Simulation summary

rhombohedral BiRu3O6 (bismuth ruthenium oxide) (R3, rhombohedral), Fe_Ru defect (site 2 of 3), sublattice concentration 1/9 by r2SCAN meta-GGA (remark: doubtful: the cells may be in different spin or electronic states, so their differences needn't come from the stated change) => substitution energy E_sub -1.77 eV
tetragonal Sr-Pd-Au compound Sr8Pd5Au (I-4, tetragonal), Ba_Sr defect (next to 1 Au and 2 Pd), sublattice concentration 1/16 by GAM (remark: doubtful: it includes the strain energy of another functional's geometry) => substitution energy E_sub 0.09 eV
CaSnO3 (R-3), Re substituting for Sn, 1 in 8 by DFT-LDA (remark: doubtful: it includes the strain energy of another functional's geometry) => substitution energy E_sub 2.39 eV
hexagonal Ni3N, Co_Ni defect, sublattice concentration 1/18 by MACE-MPA-0 (machine-learned potential) => substitution energy E_sub 0.08 eV
orthorhombic Nb-Ir compound NbIr (Pmma, orthorhombic), vanadium-for-niobium substitution (site 2 of 2), sublattice concentration 1/12 by MACE-MPA-0 (machine-learned potential) => substitution energy E_sub 0.15 eV
trigonal Mg2B (magnesium boride) (P-3m1, trigonal), Ga_B defect, sublattice concentration 1/18 by rev-vdW-DF2 (remark: doubtful: it includes the strain energy of another functional's geometry) => substitution energy E_sub 1.64 eV
Heusler LiNi2Ge (Fm-3m), Co substituting for Ni, 1 in 16 by r2SCAN meta-GGA => substitution energy E_sub 0.53 eV
tetragonal NiHfP2 (nickel hafnium phosphide) (P4/nmm, tetragonal), Au_Ni defect, sublattice concentration 1/8 by r2SCAN meta-GGA => substitution energy E_sub 2.46 eV